o-hafnium dioxide [Pca2$_1$], defect pair of carbon substituting for oxygen and zirconium substituting for hafnium, charge +1, spin 1/2, on the O site with 4 Hf at a mean 2.18 Å, about C1 symmetry, nucleus: Hf with 7 O at 2.03 to 2.25 Å, 4.51 Å from the atom with the most spin by HSE06 (remark: the electron may be partly the host's own) -> spin density integrated over the atom's Voronoi cell 0.005 electrons, p contribution to the site's PAW-sphere spin magnetisation 0.001 electrons, atomic d spin population ρ$_d$ (PAW sphere) 0.005 electrons
4H-silicon carbide [P6$_3$mc], rhenium substituting for silicon, 4H polytype, charge +1, spin 1, on the quasi-cubic site of Si, about C3v symmetry, nucleus: Si with 4 C at 1.88 to 1.90 Å, 3.16 Å from the atom with the most spin, mean of 9 alike by HSE06 -> spin density integrated over the atom's Voronoi cell 0.023 electrons, site-projected net spin of s character (PAW sphere) 0.005 electrons, p contribution to the site's PAW-sphere spin magnetisation 0.012 electrons, atomic d spin population ρ$_d$ (PAW sphere) 0.001 electrons